Formula  Case  Functional  Remark  Mean BEC of Ca [e]  Mean BEC of Zr [e]  Mean BEC of O [e]
ZrO2 in the tetragonal P42/nmc structure with Ca replacing 3.12% of the cations, charge-balanced by vacancies on 1.56% of the O sites  clamped to the polar phase's (111) plane at +3% biaxial strain, in its own lowest orientation, one quasi-random Zr31CaO63 cell  r2SCAN+rVV10  the tetragonal cell is distorted, and is tetragonal only on average  2.55  5.33  -2.66